Computed values

baddeleyite-type hafnium(IV) oxide, point defect O_i, q = -2, point group C1 by RPBE at r²SCAN's lattice => mean separation of the defect's oxygen atom from 2 neighbouring hafnium atoms 2.096 Å